Simulation summary

LDA run on (001) CaIrIn4 surface in #51, 7.4 Å thick film (remark: doubtful: it includes the strain energy of another functional's geometry) finished: γ_surf = 1.15 J m⁻²